Calculated properties

With r²SCAN with a full core hole, we obtain for an O atom (neighbours Ga at 1.83 Å (which has 4 O), Ga at 1.90 Å (4 O), Zn at 1.95 Å (4 O)) in amorphous Ga-Zn oxide (Ga:Zn = 5:1) (defect-free, quenched sample 7, 1 eV broadening, energy scale calibrated to ZnO's measured peak) (remark: not checked against measurements; a learned potential made the glass) a peak cross-section of the O K-edge absorption (the only peak) of 1.18 Mb.

With LAK with a full core hole on r²SCAN geometries, we obtain for an O atom (neighbours Ga at 1.83 Å (which has 4 O), Zn at 1.92 Å (4 O), Zn at 1.92 Å (4 O); 3.45 Å from the defect) at an O vacancy (charge +2; the missing O was bonded to 4 Zn; nearest metals Zn at 2.2 Å, Zn at 2.5 Å, Zn at 2.6 Å, Ga at 3.3 Å and Ga at 3.6 Å) in amorphous 1:1:2 indium-gallium-zinc oxide (broadening of 1 eV, energy axis shifted so the ZnO peak matches experiment) (remark: not checked against measurements; a learned potential made the glass) a peak cross-section of the O K-edge absorption (1st of 2 peaks) of 1.23 Mb and a peak cross-section of the O K-edge absorption (2nd of 2 peaks) of 0.47 Mb.

Calculations on an O atom (neighbours In at 2.12 Å (which has 6 O), In at 2.15 Å (5 O), In at 2.16 Å (6 O), In at 2.22 Å (6 O)) in amorphous oxide of In and Zn in the atomic ratio 5:1 (melt-quench model no. 1, without defects, 1 eV smearing, energy calibration from the experimental ZnO peak position) with r²SCAN with a full core hole (remark: not checked against measurements; a learned potential made the glass) yield a peak cross-section of the O K-edge absorption (1st of 2 peaks) of 1.05 Mb and a peak cross-section of the O K-edge absorption (2nd of 2 peaks) of 0.96 Mb.

Calculations on the mean spectrum of 8 random O atoms in amorphous In-Zn oxide (In:Zn = 1:3) (defect-free, quenched sample 5, 1 eV broadening, energy scale calibrated to ZnO's measured peak) with r²SCAN with half a core hole (remark: not checked against measurements; a learned potential made the glass) yield a peak cross-section of the O K-edge absorption (the only peak) of 1.01 Mb.

With r²SCAN with a full core hole, we obtain for an O atom (of a hydroxyl; neighbours Ga at 1.90 Å (which has 5 O), In at 2.08 Å (5 O); H at 0.987 Å; 0.99 Å from the defect) at interstitial H (charge +1; as a hydroxyl; nearest metals Ga at 2.5 Å, In at 2.7 Å, In at 2.8 Å, Ga at 3.1 Å and In at 3.1 Å) in amorphous oxide of In and Ga in the atomic ratio 2:1 (broadening of 1 eV, energy axis shifted so the ZnO peak matches experiment) (remark: not checked against measurements; a learned potential made the glass; includes a lasting rearrangement of the glass) a peak cross-section of the O K-edge absorption (1st of 3 peaks) of 1.11 Mb, a peak cross-section of the O K-edge absorption (2nd of 3 peaks) of 1.30 Mb and a peak cross-section of the O K-edge absorption (3rd of 3 peaks) of 0.39 Mb.

With r²SCAN with a full core hole, we obtain for an O atom (neighbours Ga at 1.86 Å (which has 3 O), In at 2.12 Å (5 O), In at 2.19 Å (5 O); 3.13 Å from the defect) at an O vacancy (charge 0; the missing O was bonded to 1 In, 1 Ga and 2 Zn; nearest metals Ga at 1.5 Å, In at 1.9 Å, Zn at 2.4 Å, Zn at 2.5 Å and Zn at 3.6 Å) in amorphous InGaZnO4 of low density (5.24 g/cm³) (1 eV broadening, energy scale calibrated to ZnO's measured peak) (remark: not checked against measurements; a learned potential made the glass) a peak cross-section of the O K-edge absorption (1st of 3 peaks) of 0.86 Mb, a peak cross-section of the O K-edge absorption (2nd of 3 peaks) of 0.65 Mb and a peak cross-section of the O K-edge absorption (3rd of 3 peaks) of 0.67 Mb.

Calculations on an O atom (neighbours In at 2.04 Å (which has 5 O), In at 2.12 Å (6 O), In at 2.21 Å (6 O)) in amorphous oxide of In and Ga in the atomic ratio 3:1 (melt-quench model no. 8, without defects, 1 eV smearing, energy calibration from the experimental ZnO peak position) with LAK with a full core hole on r²SCAN geometries (remark: not checked against measurements; a learned potential made the glass) yield a peak cross-section of the O K-edge absorption (1st of 3 peaks) of 0.73 Mb, a peak cross-section of the O K-edge absorption (2nd of 3 peaks) of 0.86 Mb and a peak cross-section of the O K-edge absorption (3rd of 3 peaks) of 0.41 Mb.

With r²SCAN with half a core hole, we obtain for an O atom (neighbours Ga at 1.79 Å (which has 4 O), Zn at 1.87 Å (4 O), Zn at 1.93 Å (4 O)) in amorphous oxide of Ga and Zn in the atomic ratio 1:2 (melt-quench model no. 2, without defects, 1 eV smearing, energy calibration from the experimental ZnO peak position) (remark: not checked against measurements; a learned potential made the glass) a peak cross-section of the O K-edge absorption (1st of 2 peaks) of 1.11 Mb and a peak cross-section of the O K-edge absorption (2nd of 2 peaks) of 0.47 Mb.

With r²SCAN with a full core hole, we obtain for the mean spectrum of 8 random O atoms in amorphous 2:1:1 indium-gallium-zinc oxide (melt-quench model no. 6, without defects, 1 eV smearing, energy calibration from the experimental ZnO peak position) (remark: not checked against measurements; a learned potential made the glass) a peak cross-section of the O K-edge absorption (1st of 2 peaks) of 1.00 Mb and a peak cross-section of the O K-edge absorption (2nd of 2 peaks) of 0.76 Mb.

Calculations on an O atom (neighbours Ga at 1.82 Å (which has 4 O), Ga at 1.83 Å (4 O), Zn at 1.97 Å (4 O)) in amorphous 1:3:2 indium-gallium-zinc oxide (melt-quench model no. 5, without defects, 1 eV smearing, energy calibration from the experimental ZnO peak position) with r²SCAN with a full core hole (remark: not checked against measurements; a learned potential made the glass) yield a peak cross-section of the O K-edge absorption (1st of 2 peaks) of 1.33 Mb and a peak cross-section of the O K-edge absorption (2nd of 2 peaks) of 0.46 Mb.